ordered Hf1.5Zr1.5O in P321 (SL with (m, n) = (1, 1)) was studied in SevenNet-l3i5 (machine-learned potential), where its bulk modulus equals 128 GPa.
Within DFT-PBEsol, Ni2PdCoGe2Si2 in Pmm2 (SL with (m, n) = (1, 1)) is found to have a density of states within about 0.4 eV of the Fermi level of 0.269 states/eV per atom.